Within r2SCAN shifted to the HSE06 gap, K₂Zn(NH₂)₄ [P2₁/c, #14] is found to have an index of refraction at 5° to the a-axis for a wavelength of 589 nm of 1.64, a nb(589 nm) of 1.67 and a 589 nm index of refraction with vibration direction nearly normal to (001) of 1.68. Cs3Li2GaMo4O16 [I-42d] was studied in r2SCAN shifted to the HSE06 gap, where its refractive index for 589 nm light polarised normal to the c axis equals 1.87 and its nc(589 nm) equals 1.81. SrNiF₄ [Cmcm, #63] was studied in r2SCAN+U shifted to the HSE06 gap, where its refractive index at 589 nm for light polarized along a equals 1.53, its nb(589 nm) equals 1.51 and its nc(589 nm) equals 1.52. Within r2SCAN+U shifted to the HSE06 gap, FeTa₃(PO₄)₆ [R3, #146] is found to have a refractive index for 589 nm light polarised normal to the c axis of 1.76 and a nc(589 nm) of 1.75. Within r2SCAN+U shifted to the HSE06 gap, MnAlPaO₅ [C2/c, #15] is found to have a nb(589 nm) of 2.21, a n(589 nm) at 18° from c of 2.24 and an index of refraction at 28° to the a-axis for a wavelength of 589 nm of 2.29. Within r2SCAN shifted to the HSE06 gap + spin-orbit coupling, Rb₂BiWO₄(PO₄) [Ibca, #73] is found to have a refractive index at 589 nm for light polarized along a of 1.84, a nb(589 nm) of 1.86 and a nc(589 nm) of 1.82. NaPbBr2Cl [Cmcm] was studied in r2SCAN shifted to the HSE06 gap + spin-orbit coupling, where its refractive index at 589 nm for light polarized along a equals 2.21, its nb(589 nm) equals 2.12 and its nc(589 nm) equals 2.28. Ba₃In₂As₄ [C2/m, #12] was studied in r2SCAN+rVV10 shifted to the HSE06 gap, where its n(589 nm) at 16° from c equals 3.98, its nb(589 nm) equals 3.85 and its index of refraction at 50° to the a-axis for a wavelength of 589 nm equals 3.97. NaLi2TlBr6 [R3] was studied in r2SCAN+rVV10 shifted to the HSE06 gap, where its refractive index for 589 nm light polarised normal to the c axis equals 2.19 and its nc(589 nm) equals 2.17. ZnScInS4 [Imma] was studied in r2SCAN shifted to the HSE06 gap, where its refractive index at 589 nm for light polarized along a equals 2.71, its nb(589 nm) equals 2.68 and its nc(589 nm) equals 2.67. Within r2SCAN shifted to the HSE06 gap, Be₂(BO₃)Cl [R3̄c, #167] is found to have a refractive index for 589 nm light polarised normal to the c axis of 1.58 and a nc(589 nm) of 1.61. InHfF₅ [Immm, #71] was studied in r2SCAN+rVV10 shifted to the HSE06 gap, where its refractive index at 589 nm for light polarized along a equals 1.72, its nb(589 nm) equals 1.78 and its nc(589 nm) equals 1.72.